NH4V(NH3)O(PO4) [P21] by r2SCAN+U+rVV10 → formation energy -1.36 eV/atom
RbK2BiCl6 [R3] by r2SCAN+rVV10 → energy above hull 45 meV/atom, cohesive energy 3.19 eV/atom, density 2.86 g/cm³, formation energy with spin-orbit coupling -1.839 eV/atom
BiRuLa₃ [Pnma, orthorhombic] by r2SCAN+rVV10 → electrons per atom (filled shells, La 5d) 2.1, band centre from the Fermi level (filled shells, La 5d) -2.00 eV, electrons per atom (filled shells, La 4f) 0.2, band centre from the Fermi level (filled shells, La 4f) -1.82 eV, electrons per atom (filled shells, Ru 4d) 7.3, band centre from the Fermi level (filled shells, Ru 4d) -2.20 eV
CsTe2O6 [R-3m] by r²SCAN → shear modulus 74.3 GPa, Young's modulus 184 GPa, Poisson ratio 0.24, density 5.66 g/cm³, hydrostatic bulk modulus 116 GPa, universal anisotropy index 0.10